ωB97M-V//PBE0-D3(BJ) run on gas-phase reaction SnCl2(AsH3) → SnCl2 + AsH3 (remark: not checked against measurements) finished: bond dissociation enthalpy at 298 K = 32.7 kJ/mol, Gibbs energy of reaction at 298 K and 1 bar = -5 kJ/mol, Gibbs energy of reaction at 500 K and 1 bar = -33 kJ/mol, Gibbs energy of reaction at 700 K and 1 bar = -61 kJ/mol
HSE06 + one-dimensional multiphonon theory run on InGaZnO₄ (space group P2/m, monoclinic), Nᵢ defect, with its cations ordered, net spin 1 μB at charge +2 and 2 μB at charge +1, in a metastable form at charge +2 (remark: one charge is never the lowest (negative U); from an extrapolated curve; other routes probably dominate; such values missed their lab check badly, and real capture can be far faster) finished: direct multiphonon capture cross-section at 300 K (hole capture at charge +1) = 1.2e-22 cm², direct multiphonon capture cross-section at 450 K (hole capture at charge +1) = 1.5e-21 cm², direct multiphonon capture coefficient at 300 K (hole capture at charge +1) = 9.7e-16 cm³/s, activation energy of the capture cross-section near 300 K (hole capture at charge +1) = 0.18 eV
r2SCAN run on 4H-SiC (space group P6₃mc, hexagonal), Mo_Si defect, on the quasi-cubic site of Si, net spin 1 μB at charge +1 and 2 μB at charge 0 (remark: such barriers missed their lab check, and real ones can be far lower) finished: classical capture barrier from the configuration-coordinate curves (electron capture at charge +1) = 1.90 eV, Marcus capture barrier (electron capture at charge +1) = 1.65 eV, Marcus capture barrier (hole capture at charge 0) = 0.27 eV
r2SCAN run on α-Ge, Zrᵢ diffusion, path: the lowest for long-range travel, charge +2 finished: migration barrier = 1.56 eV
ωB97M(2)//PBE0-D3(BJ) run on the gas-phase reaction AsCl3 → AsCl2 + Cl finished: bond dissociation enthalpy at 298 K = 307.1 kJ/mol
transition-state theory on rev-vdW-DF2//r²SCAN+rVV10 run on (101) surface of α-cristobalite SiO₂ at a coverage of 4.9 OCH₃ nm⁻², reaction aniline → NHPh* + H* (by N-H scission, opening one of the surface's Si-O bonds), 1.63 nm² cell, gas at 10 Pa (remark: this method missed its lab check on sticking probabilities; the product can fall back, so it assumes a further step that takes 1 s; with estimated vibrations) finished: log10 of the net rate per site in s⁻¹, ignoring competing reactions (150 °C) = -26.7, log10 of the net rate per site in s⁻¹, ignoring competing reactions (250 °C) = -24.5, log10 of the net rate per site in s⁻¹, ignoring competing reactions (350 °C) = -23.0, log10 of the net rate per site in s⁻¹, ignoring competing reactions (450 °C) = -22.0
HSE06//r²SCAN+rVV10 run on InP(110) (initially clean) + 4.1 HCl(ads) per nm², 1.47 nm² cell (remark: r2SCAN+rVV10 missed its lab check on level shifts) finished: shift of the vacuum level from the unmodified surface (against the potential deep in the slab) = 1.26 eV
B3LYP-D4/C-PCM run on first intermediate in the aqueous cleavage of the Si-O bond of Si(OSiH3)2F-OSiH3 (a cluster model of SiO2) by HF with H3O⁺, 3 further explicit waters, etchant at 1 mol/L, its parts already together, associative path; at this point: adduct finished: Si-O distance (bond to the leaving group) = 1.692 Å